Calculated properties

- (2×1) Si(100) with H on every dimer atom, one each, etch step (*Si)2SiF2 + HF(g) + H2O(g) → (*Si)SiF3 + *SiH + H2O(g) (HF breaking the Si-Si back bond, with H2O as the proton's relay; once the site has reacted with 1 HF), 1.18 nm² supercell: transition-state theory on ωB97M-V//r2SCAN+rVV10 (remark: r2SCAN+rVV10 missed its lab check on barriers) common logarithm of the elementary-step rate constant in s⁻¹ at 25 °C, referenced to the adsorbed state -12.4, common logarithm of the elementary-step rate constant in s⁻¹ at 250 °C, referenced to the adsorbed state -2.4, common logarithm of the elementary-step rate constant in s⁻¹ at 600 °C, referenced to the adsorbed state 2.8
- H-terminated Si(001)-(2×1) except at the reaction site, reaction SiH3* + H* → SiH2* + H2(g) (elimination from an adsorbed fragment; the group's H leaves with the other site's H) at the two atoms of one dimer (Ge-SiH3 and Ge-H), 2.36 nm² supercell: transition-state theory on HSE06-D3(BJ)//r2SCAN+rVV10 (remark: not checked against measurements; a spin crossing wasn't calculated) decadic logarithm of the kinetic constant for passing over the barrier, k in s⁻¹, at 400 °C -3.7, decadic logarithm of the kinetic constant for passing over the barrier, k in s⁻¹, at 600 °C 0.5, decadic logarithm of the kinetic constant for passing over the barrier, k in s⁻¹, at 800 °C 3.1, decadic logarithm of the kinetic constant for passing over the barrier, k in s⁻¹, at 1000 °C 5.0
- OH-covered a-HfO2 with 6.7 OH nm⁻², reaction O-H* + Ta(NMe2)5 → O-Ta(NMe2)4* + HNMe2 (first ligand exchange), 1.19 nm² supercell: transition-state theory on ωB97M-V//r2SCAN+rVV10 (remark: r2SCAN+rVV10 missed its lab check on barriers; a barrierless path may exist; a more strongly bound state lies off this path; one patch of a glass that a learned potential made) log k (base 10, s⁻¹) referenced to the adsorbed state, T = 100 °C 10.3, log k (base 10, s⁻¹) referenced to the adsorbed state, T = 200 °C 10.6, log k (base 10, s⁻¹) referenced to the adsorbed state, T = 300 °C 10.8, log k (base 10, s⁻¹) referenced to the adsorbed state, T = 400 °C 10.9
- H-terminated Ge(001)-(2×1) except at the reaction site, reaction SiH2* → Si* + H2(g) (elimination from an adsorbed fragment; the group's H leaves with one of its own H atoms) bridging neighbouring atoms of two dimers in one row (Ge and Ge), 2.56 nm² supercell: transition-state theory on HSE06-D3(BJ)//r2SCAN+rVV10 (remark: not checked against measurements) decadic logarithm of the kinetic constant for passing over the barrier, k in s⁻¹, at 300 °C -3.3, decadic logarithm of the kinetic constant for passing over the barrier, k in s⁻¹, at 400 °C -0.7, decadic logarithm of the kinetic constant for passing over the barrier, k in s⁻¹, at 500 °C 1.1
- otherwise bare Si(001)-2×1 surface with a full top layer of Ge atoms, reaction Sb (second layer) + Ge (top layer) → Sb (top layer) + Ge (second layer) (direct exchange between the top two layers; the two bonded atoms swap places directly, with no adatom or vacancy to help), 2.36 nm² supercell: transition-state theory on rev-vdW-DF2//r2SCAN+rVV10 (remark: not checked against measurements; its electronic state is in doubt) decadic logarithm of the kinetic constant for passing over the barrier, k in s⁻¹, at 400 °C 7.4, decadic logarithm of the kinetic constant for passing over the barrier, k in s⁻¹, at 600 °C 8.8, decadic logarithm of the kinetic constant for passing over the barrier, k in s⁻¹, at 800 °C 9.6, decadic logarithm of the kinetic constant for passing over the barrier, k in s⁻¹, at 1000 °C 10.2
- bare Co(0001), reaction MoCl4* → MoCl3* + Cl* (further dissociation; following MoCl5 → MoCl4* + Cl*; the grafted Mo is bonded to seven Co of the surface), 0.84 nm² cell: transition-state theory on r2SCAN+rVV10 (remark: not checked against measurements) decadic logarithm of the kinetic constant for passing over the barrier, k in s⁻¹, at 100 °C 9.6, decadic logarithm of the kinetic constant for passing over the barrier, k in s⁻¹, at 200 °C 10.3, decadic logarithm of the kinetic constant for passing over the barrier, k in s⁻¹, at 300 °C 10.8, decadic logarithm of the kinetic constant for passing over the barrier, k in s⁻¹, at 400 °C 11.1
- β-ZrF4(100) surface, ligand transfer F* + Al(CH3)3 → CH3* + AlF(CH3)2, which hands CH3 to a top Zr atom (originally bonded to 6 F), 1.54 nm² supercell: transition-state theory on rev-vdW-DF2//r2SCAN+rVV10 (remark: r2SCAN+rVV10 missed its lab check on barriers; a higher saddle may lie on the way; a lower path may exist; the products lie above the transition state) common logarithm of the elementary-step rate constant in s⁻¹ at 150 °C, referenced to the adsorbed state 11.4, common logarithm of the elementary-step rate constant in s⁻¹ at 250 °C, referenced to the adsorbed state 11.8, common logarithm of the elementary-step rate constant in s⁻¹ at 350 °C, referenced to the adsorbed state 12.0
- H-passivated Si(001)-2×1, except at the reaction site, with a single subsurface P atom just below that site, reaction Cl* + H* → HCl(g) (recombinative desorption) at neighbouring atoms of two dimers in one row (Si-Cl and Si-H), 2.36 nm² supercell: transition-state theory on rev-vdW-DF2//r2SCAN+rVV10 (remark: r2SCAN+rVV10 missed its lab check on barriers; the products lie above the transition state) decadic logarithm of the kinetic constant for passing over the barrier, k in s⁻¹, at 400 °C -0.1, decadic logarithm of the kinetic constant for passing over the barrier, k in s⁻¹, at 600 °C 3.0, decadic logarithm of the kinetic constant for passing over the barrier, k in s⁻¹, at 800 °C 5.0, decadic logarithm of the kinetic constant for passing over the barrier, k in s⁻¹, at 1000 °C 6.3
- amorphous SiO2 with 4.1 OH per nm², etch step (*O)SiF3 + H2O(g) + H2O(g) → *OH + H2O(g) + SiF3(OH)(g) (H2O breaking the last Si-O back bond, with a second H2O as the proton's relay; once the site has reacted with 2 HF), at the Si that starts bonded to F at 1.56, F at 1.57, F at 1.57 and O at 1.60 Å, whose 1.60 Å bond breaks, 1.45 nm² cell: transition-state theory on rev-vdW-DF2//r2SCAN+rVV10 (remark: r2SCAN+rVV10 missed its lab check on barriers; one patch of a glass that a learned potential made; one site of one small amorphous model; the products lie above the transition state; the surface is metastable, as it has a lower form) decadic logarithm of the barrier-crossing rate constant in s⁻¹ from the adsorbed state at 25 °C 3.5, decadic logarithm of the barrier-crossing rate constant in s⁻¹ from the adsorbed state at 250 °C 8.1, decadic logarithm of the barrier-crossing rate constant in s⁻¹ from the adsorbed state at 600 °C 10.6
- β-Si3N4(0001) bearing 6.0 NH2 groups and 6.0 NH groups per nm², reaction N-H* + N-Hf(NMe2)3* → (N)2Hf(NMe2)2* + HNMe2 (later ligand exchange; following N-H* + Hf(NMe2)4 → N-Hf(NMe2)3* + HNMe2; the grafted Hf is bonded to one NH and one NH2 of the surface), 1.50 nm² supercell: transition-state theory on HSE06-D3(BJ)//r2SCAN+rVV10 (remark: r2SCAN+rVV10 missed its lab check on barriers; the products lie above the transition state) decadic logarithm of the kinetic constant for passing over the barrier, k in s⁻¹, at 100 °C 4.8, decadic logarithm of the kinetic constant for passing over the barrier, k in s⁻¹, at 200 °C 6.4, decadic logarithm of the kinetic constant for passing over the barrier, k in s⁻¹, at 300 °C 7.5, decadic logarithm of the kinetic constant for passing over the barrier, k in s⁻¹, at 400 °C 8.3
- OH-covered a-InGaZnO4 with 6.9 OH nm⁻², reaction O-Si(OEt)3* + H2O → O-Si(OH)(OEt)2* + EtOH (co-reactant's ligand exchange; following O-H* + Si(OEt)4 → O-Si(OEt)3* + EtOH; the grafted Si is bonded to one O of the surface), 1.16 nm² supercell: transition-state theory on r2SCAN+rVV10 (remark: this method missed its lab check on barriers; one patch of a glass that a learned potential made; the barrier may be largely the molecule's release from another site) log k (base 10, s⁻¹) referenced to the adsorbed state, T = 400 °C 2.4
- H-passivated Si0.75Ge0.25(001)-2×1, except at the reaction site, pseudomorphic to Si with −1.0% in-plane strain, reaction Si2H6(g) → SiH3* + SiH3* (dissociative adsorption) at the two atoms of one dimer (bare Ge and bare Ge), 2.36 nm² supercell: transition-state theory on HSE06-D3(BJ)//r2SCAN+rVV10 with a ωB97M-V cluster correction (remark: r2SCAN+rVV10 missed its lab check on barriers; one random arrangement of the alloy) log k (base 10, s⁻¹) referenced to the adsorbed state, T = 800 °C 10.0, log k (base 10, s⁻¹) referenced to the adsorbed state, T = 1000 °C 10.2
- H-covered Si0.25Ge0.75(001)-2×1, reaction H* + H* → H2(g) (recombinative desorption) at neighbouring atoms of two dimers in one row (Si-H and Si-H), 2.51 nm² cell: transition-state theory on HSE06-D3(BJ)//r2SCAN+rVV10 (remark: r2SCAN+rVV10 missed its lab check on barriers; one random arrangement of the alloy) decadic logarithm of the kinetic constant for passing over the barrier, k in s⁻¹, at 300 °C -6.4, decadic logarithm of the kinetic constant for passing over the barrier, k in s⁻¹, at 400 °C -3.3, decadic logarithm of the kinetic constant for passing over the barrier, k in s⁻¹, at 500 °C -1.1
- CuCl(110), ligand transfer Cl* + Hacac → acac* + HCl, which hands acac to a top Cu atom (originally bonded to 3 Cl), 1.60 nm² cell: transition-state theory on ωB97M-V//r2SCAN+rVV10 (remark: r2SCAN+rVV10 missed its lab check on barriers; a lower path may exist; the products lie above the transition state; the whole slab distorted, so it may not be the real surface) common logarithm of the elementary-step rate constant in s⁻¹ at 150 °C, referenced to the adsorbed state -8.5, common logarithm of the elementary-step rate constant in s⁻¹ at 250 °C, referenced to the adsorbed state -4.1, common logarithm of the elementary-step rate constant in s⁻¹ at 350 °C, referenced to the adsorbed state -1.1
- clean GaN(10-10), reaction Zn (adatom) + Ga (top layer) → Zn (top layer) + Ga (adatom) (an adatom's exchange into the top layer), 1.32 nm² cell: transition-state theory on RPBE//r2SCAN+rVV10 (remark: not checked against measurements) decadic logarithm of the kinetic constant for passing over the barrier, k in s⁻¹, at 700 °C 6.6, decadic logarithm of the kinetic constant for passing over the barrier, k in s⁻¹, at 900 °C 7.7, decadic logarithm of the kinetic constant for passing over the barrier, k in s⁻¹, at 1100 °C 8.4
- fluorinated β-phase Ga2O3(010) with 11.6 F per square nanometre, ligand transfer F* + AlCl(CH3)2 → Cl* + AlF(CH3)2, which hands Cl to a top Ga atom (originally bonded to 3 F and 2 O; already with 1 Cl in place of as many F), 1.37 nm² supercell: transition-state theory on RPBE//r2SCAN+rVV10 (remark: r2SCAN+rVV10 missed its lab check on barriers; a higher saddle may lie on the way; the products lie above the transition state; the surface is metastable, as it has a lower form) common logarithm of the elementary-step rate constant in s⁻¹ at 150 °C, referenced to the adsorbed state 6.6, common logarithm of the elementary-step rate constant in s⁻¹ at 250 °C, referenced to the adsorbed state 7.8, common logarithm of the elementary-step rate constant in s⁻¹ at 350 °C, referenced to the adsorbed state 8.6